CdS(100) [F4̄3m]/MoTe₂(0001) [P6₃/mmc] stack; r²SCAN+rVV10 with HSE06 band edges; VBM of CdS relative to MoTe₂: -0.69 eV; CBM of CdS relative to MoTe₂: 0.21 eV; vs lab value: the interface of MoTe2 with CdS (wurtzite): valence band offset 0.9 eV (MoTe2's edge is the higher, textured CdS(0001) film on MoTe2(0001), photoemission)
amorphous Al₀.₁B₀.₉N on a GaN substrate; r2SCAN (remark: a learned potential made the glass); insulator density: 2.084 g/cm^3; relative permittivity of the insulating film at optical frequencies: 3.630
Zn₀.₆₂₅Hg₀.₃₇₅Te/MgTe₀.₇₅S₀.₂₅ heterojunction grown on CdSe₀.₇₅Te₀.₂₅(001); HSE06 + SOC; CBM of MgTe0.75S0.25 relative to Zn0.625Hg0.375Te: 0.840 eV; VBM of Zn0.625Hg0.375Te relative to MgTe0.75S0.25: 0.985 eV; theoretical band gap of Zn0.625Hg0.375Te: 0.973 eV; theoretical band gap of MgTe0.75S0.25: 2.798 eV
CuI(110) [F4̄3m]/GeO₂(100) [P4₂/mnm] stack; r²SCAN+rVV10 with HSE06 band edges; VBM of CuI relative to GeO₂: 3.40 eV; CBM of CuI relative to GeO₂: 2.20 eV
crystalline WN/amorphous ZrO₂, interfacial oxygen 4.5 nm⁻²; r2SCAN (remark: a learned potential made the glass; this method failed its lab check); effective work function of the metal on the dielectric: 4.595 eV
crystalline ScTaN₂/amorphous HfO₂, interfacial oxygen 4.5 nm⁻²; r2SCAN (remark: a learned potential made the glass); separated-electrode WF: 5.053 eV
Pt₆Si₅(001) [P2₁/m]/AlGaN₂(010) [Pmc2₁] [wurtzite (10-10)]; r²SCAN+rVV10; shortest film–substrate distance: 1.82 Å; potential step due to the interface dipole: 0.79 eV
GaN(110) [F4̄3m]/Bi₄Ge₃O₁₂(110) [I4̄3d] stack; r²SCAN+rVV10 with HSE06 band edges; VBM of GaN relative to Bi₄Ge₃O₁₂: 1.43 eV
Rh(001) on a TiSi(210) substrate; r²SCAN+rVV10; equilibrium interfacial distance d_0: 1.40 Å
Ba3In on amorphous Al2O3; r²SCAN with HSE06 band edges (remark: a learned potential made the glass; doubtful); φ_Bp: 5.135 eV
MoO₃/HfNBr van der Waals heterostructure; r²SCAN+rVV10 with HSE06 band edges (remark: unreliable, as it has next to no gap); CBM of MoO₃ relative to HfNBr: -2.098 eV
F-43m ZnSe(111)A on P-3m1 CaZn2As2(0001); r²SCAN+rVV10 with HSE06 band edges; VBM of ZnSe relative to CaZn₂As₂: -1.20 eV; CBM of ZnSe relative to CaZn₂As₂: -0.07 eV
Er3Si5 on 6H-SiC(000-1); r2SCAN; interfacial energy: 1.22 J m-2
HfO₂(210) [Pca2₁] with a Pt₂B(0001) [P6₃/mmc] overlayer; r²SCAN+rVV10 with HSE06 band edges (remark: this method failed a lab check: a barrier's change between two metals on one substrate); φ_Bn: 3.05 eV; φ_Bp: 2.99 eV
(010)-oriented ScSi contact on (001)-oriented silicon, with indium substituted for silicon at the interface, areal density 1.69 × 10¹⁴ cm⁻²; r2SCAN (remark: a nearly equal site gives another shift; the reference site may not be converged; a lone dopant may differ; an idealized interface; this method failed its lab check); segregation energy from bulk Si: -0.95 eV; segregation energy E_seg from the ScSi interior: -0.83 eV; ΔE for impurity transfer (bulk Si → bulk ScSi): -0.12 eV
Ru(0001) on a MgSiN₂(010) substrate; r²SCAN+rVV10; equilibrium interfacial distance d_0: 1.85 Å